First-principles data

1. MgHfPtZn [F-43m]: r2SCAN shear modulus 50 GPa, Young's modulus 134 GPa
2. Cd(OH)F [P212121]: r2SCAN+rVV10 shear modulus 26 GPa, Young's modulus 72 GPa
3. Mo5InB5 [Cmmm]: r2SCAN shear modulus 146 GPa, Young's modulus 365 GPa
4. HgZn6O7 [R3, No. 146]: r2SCAN+rVV10 shear modulus 32 GPa, Young's modulus 89 GPa